Calculated properties

1. bare TiN(100), reaction HCOOH → O2CH* + H* (by O-H scission, with the H going to the surface's N), 1.16 nm² cell: r2SCAN+rVV10 newly formed H-N bond length in the product 1.02 angstrom